Simulation summary

Calculations on SiHF3 (Cmc21) with r2SCAN+D3(BJ) yield a lowest q = 0 optical phonon frequency ν_opt (minus sign if imaginary) of 39.49 cm-1. With DFT (PBEsol), we obtain for YFe2Ga2C (P4/mmm) (biaxial ε∥ = -3%, (001) plane) a density of states within about 0.2 eV of the Fermi energy of 0.565 states/eV per atom, an E(ε) − E(0) of 33.62 meV atom⁻¹ and an average in-plane normal stress (+ tensile, − compressive) of -14.24 GPa. With SCAN, we obtain for Mg3ZnN (Pm-3m) (remark: doubtful: it includes the strain energy of another functional's geometry) a formation enthalpy of -0.41 eV atom⁻¹. With DFT (PBEsol), we obtain for ordered Hg0.5Cd0.5S0.5Se0.5 (Pmm2) a bulk modulus B of 56 GPa.